Calculated properties

clean MgO(100) slab, surface Mg atom (bonded to 5 O, and to F of the adsorbate; 2.2 Å below the adsorbate-free surface's top heavy atom) beside reacted F2 (split into 2 × F (on Mg)), areal coverage of 0.71 per square nanometer by r2SCAN+rVV10 (remark: other products may be lower) → shortest Mg–O bond length 2.05 Å, distance from Mg to its farthest bonded O neighbor 2.13 Å, d(Mg–F_ads) 1.98 Å